Calculated properties

compound, space group, case, method, result
B2 RhGa, Pm-3m, r2SCAN structure, HSE06, "product of bulk resistivity and electron mean free path, ρ₀λ, for constant mean free path 15.6 ×10⁻¹⁶ Ω m²"
calcium iridium silicide (Ca2Ir2Si), "C2/c, monoclinic", "relaxed using the r2SCAN functional, b the shortest axis and a the longest", LAK, "ρλ product (constant mean free path, from the direction-averaged conductivity) 40.3 ×10⁻¹⁶ Ω m²"